Relaxed structures from a DFT study of Re on C's site in C (Fd-3m)

They can include metastable forms and reference structures, such as a clean host or a free molecule. Learned potentials proposed many of the starting structures, and made any amorphous part.

A periodic cell (C215Re, charge -1), relaxed in HSE06:
216
Lattice="0 0 10.6793 0 -10.6793 0 10.6793 0 0" pbc="T T T"
C 4.175 -6.845 0.274
C 2.055 -4.725 0.274
C 0.44 -10.238 0.443
C 4.008 -10.238 0.441
C 7.574 -10.244 0.444
C 2.227 -8.465 0.446
C 5.825 -8.495 0.443
C 9.341 -8.46 0.443
C 0.435 -6.673 0.446
C 7.569 -6.677 0.441
C 5.795 -4.897 0.446
C 9.341 -4.893 0.441
C 0.405 -3.075 0.443
C 4.003 -3.105 0.446
C 7.569 -3.11 0.443
C 2.223 -1.331 0.441
C 5.79 -1.331 0.443
C 9.336 -1.326 0.444
C 6.695 -9.365 1.33
C 10.214 -9.365 1.337
C 3.115 -9.349 1.334
C 4.947 -7.617 1.31
C 8.455 -7.567 1.334
Re 3.115 -5.785 1.334
C 6.679 -5.785 1.334
C 10.23 -5.785 1.334
C 1.283 -3.953 1.31
C 8.455 -4.002 1.334
C 3.115 -2.221 1.334
C 6.696 -2.205 1.337
C 10.214 -2.205 1.33
C 1.333 -0.445 1.334
C 4.898 -0.445 1.334
C 8.455 -0.445 1.334
C 1.283 -7.617 1.357
C 4.947 -3.953 1.357
C 2.223 -10.238 2.226
C 5.79 -10.238 2.224
C 9.336 -10.244 2.224
C 0.405 -8.495 2.225
C 4.003 -8.465 2.222
C 7.569 -8.46 2.224
C 5.795 -6.673 2.222
C 9.341 -6.677 2.226
C 0.435 -4.897 2.222
C 7.569 -4.893 2.226
C 2.227 -3.105 2.222
C 5.825 -3.075 2.225
C 9.341 -3.11 2.224
C 0.44 -1.331 2.224
C 4.007 -1.331 2.226
C 7.574 -1.326 2.224
C 2.055 -6.845 2.394
C 4.175 -4.725 2.394
C 1.326 -9.361 3.123
C 4.895 -9.348 3.114
C 8.453 -9.348 3.116
C 6.678 -7.565 3.114
C 10.218 -7.574 3.123
C 8.455 -5.785 3.116
C 6.692 -3.996 3.123
C 10.231 -4.005 3.114
C 1.335 -2.222 3.114
C 4.904 -2.208 3.123
C 8.457 -2.221 3.116
C 3.115 -0.445 3.116
C 6.679 -0.443 3.116
C 10.231 -0.447 3.116
C 3.092 -7.617 3.166
C 1.283 -5.808 3.166
C 4.947 -5.761 3.166
C 3.139 -3.953 3.166
C 0.44 -10.242 4.009
C 4.006 -10.238 4.009
C 7.564 -10.234 4.005
C 2.224 -8.495 4.044
C 5.784 -8.454 4.003
C 9.337 -8.46 4.009
C 0.405 -6.676 4.044
C 4.003 -6.673 4.014
C 7.569 -6.675 4.009
C 2.227 -4.897 4.014
C 5.825 -4.894 4.044
C 9.341 -4.894 4.009
C 0.446 -3.116 4.003
C 4.006 -3.075 4.044
C 7.572 -3.11 4.009
C 2.225 -1.331 4.009
C 5.79 -1.328 4.009
C 9.345 -1.336 4.005
C 3.112 -9.365 4.914
C 6.675 -9.344 4.893
C 10.232 -9.347 4.896
C 1.326 -7.574 4.91
C 4.895 -7.565 4.897
C 8.453 -7.567 4.897
C 3.115 -5.785 4.898
C 6.696 -5.781 4.914
C 10.214 -5.788 4.914
C 1.335 -4.005 4.897
C 4.904 -3.996 4.91
C 8.457 -4.002 4.897
C 3.119 -2.205 4.914
C 6.678 -2.222 4.896
C 10.235 -2.225 4.893
C 1.333 -0.447 4.897
C 4.898 -0.443 4.897
C 8.455 -0.445 4.895
C 2.225 -10.244 5.793
C 5.786 -10.234 5.783
C 9.344 -10.236 5.785
C 0.44 -8.46 5.791
C 4.006 -8.46 5.787
C 7.564 -8.456 5.783
C 2.223 -6.677 5.787
C 5.79 -6.675 5.787
C 9.336 -6.675 5.793
C 0.44 -4.894 5.787
C 4.008 -4.893 5.787
C 7.574 -4.895 5.793
C 2.225 -3.11 5.787
C 5.79 -3.11 5.791
C 9.345 -3.114 5.783
C 0.444 -1.336 5.783
C 4.005 -1.326 5.793
C 7.566 -1.334 5.785
C 1.333 -9.348 6.676
C 4.898 -9.348 6.671
C 8.455 -9.346 6.673
C 3.115 -7.567 6.673
C 6.679 -7.567 6.671
C 10.231 -7.567 6.676
C 1.333 -5.785 6.673
C 4.898 -5.785 6.673
C 8.455 -5.785 6.673
C 3.115 -4.002 6.673
C 6.679 -4.002 6.676
C 10.231 -4.002 6.671
C 1.333 -2.221 6.671
C 4.898 -2.221 6.676
C 8.455 -2.224 6.673
C 3.115 -0.445 6.673
C 6.676 -0.445 6.673
C 10.234 -0.445 6.673
C 0.444 -10.234 7.564
C 4.005 -10.244 7.554
C 7.566 -10.236 7.562
C 2.225 -8.46 7.56
C 5.79 -8.46 7.556
C 9.345 -8.456 7.564
C 0.44 -6.675 7.56
C 4.007 -6.677 7.56
C 7.574 -6.675 7.554
C 2.223 -4.893 7.56
C 5.79 -4.894 7.56
C 9.336 -4.895 7.554
C 0.44 -3.11 7.556
C 4.006 -3.11 7.56
C 7.564 -3.114 7.564
C 2.225 -1.326 7.554
C 5.786 -1.336 7.564
C 9.344 -1.334 7.562
C 3.119 -9.365 8.433
C 1.335 -7.565 8.45
C 4.904 -7.574 8.437
C 8.457 -7.567 8.45
C 3.115 -5.785 8.449
C 6.696 -5.788 8.433
C 10.214 -5.781 8.433
C 1.326 -3.996 8.437
C 4.895 -4.005 8.45
C 8.453 -4.002 8.45
C 3.112 -2.205 8.433
C 1.333 -0.443 8.45
C 4.898 -0.447 8.45
C 6.678 -9.347 8.45
C 10.235 -9.344 8.454
C 6.675 -2.225 8.454
C 10.232 -2.222 8.45
C 8.455 -0.445 8.452
C 2.225 -10.238 9.338
C 5.79 -10.242 9.338
C 9.345 -10.234 9.342
C 0.446 -8.454 9.344
C 4.006 -8.495 9.303
C 7.572 -8.46 9.338
C 2.227 -6.673 9.333
C 5.825 -6.676 9.303
C 9.341 -6.675 9.338
C 0.405 -4.894 9.303
C 4.003 -4.897 9.333
C 7.569 -4.894 9.338
C 2.224 -3.075 9.303
C 5.784 -3.116 9.344
C 9.337 -3.11 9.338
C 0.44 -1.328 9.338
C 4.006 -1.331 9.338
C 7.564 -1.336 9.342
C 4.904 -9.361 10.224
C 1.335 -9.348 10.233
C 8.457 -9.348 10.231
C 3.139 -7.617 10.181
C 6.692 -7.574 10.224
C 10.231 -7.565 10.233
C 1.283 -5.761 10.181
C 4.947 -5.808 10.181
C 8.455 -5.785 10.231
C 3.092 -3.953 10.181
C 6.678 -4.005 10.233
C 10.218 -3.996 10.224
C 1.326 -2.208 10.224
C 4.895 -2.222 10.233
C 8.453 -2.221 10.231
C 3.115 -0.445 10.231
C 6.679 -0.447 10.231
C 10.231 -0.443 10.231
